| compound | functional | remark | log10(k$_{1}$/s⁻¹), forward step, T = 200 °C | log10(k$_{1}$/s⁻¹), forward step, T = 300 °C | log10(k$_{1}$/s⁻¹), forward step, T = 400 °C |
|---|---|---|---|---|---|
| splitting of Al(CH$_{3}$)$_{3}$Cl* into co-products Al(CH$_{3}$)$_{2}$Cl* and CH$_{3}$* on the (0001) face of ruthenium | harmonic transition-state theory on RPBE//rev-vdW-DF2 | a bond is so stretched that an adsorbate may be little more than its pieces; the path may not begin at the reactant's pose; only an estimate, as no saddle converged; further bonds break past the saddle | 1.4 | 3.5 | 5.0 |